Calculated properties

formula  symmetry  case  functional  remark  result
hexagonal WPI  P6̄m2, #187  -  LDA  doubtful: it includes the strain energy of another functional's geometry  ΔH_f 0.11 eV per atom
monoclinic Na₃Cu₅O₄ (sodium copper oxide)  Cm, #8  -1.6% (001) biaxial strain  PBEsol  doubtful  mean in-plane stress σ_∥ (positive = tensile) -1.148 GPa